Calculated properties

MnP-type PdGe (Pnma) by r2SCAN meta-GGA → plasma frequency 5.2 eV, ⟨v_F²⟩^(1/2) 0.80 ×10⁶ m/s, sum of the spin-up and spin-down DOS at the Fermi energy 0.26 per eV per atom, electron-phonon interaction constant λel-ph 0.32, transport EPC parameter 0.35, phonon energy ħω where cumulative λtr(ω) reaches λtr/2 12 meV
schaurteite (Ca₃Ge(SO₄)₂(OH)₆·3H₂O) by r2SCAN meta-GGA → lattice vibrational free energy at 50 K 162 meV per atom, lattice vibrational free energy at 100 K 161 meV per atom, lattice vibrational free energy at 200 K 154 meV per atom, lattice vibrational free energy at 298 K 142 meV per atom, lattice vibrational free energy at 600 K 79 meV per atom, lattice vibrational free energy at 1000 K -50 meV per atom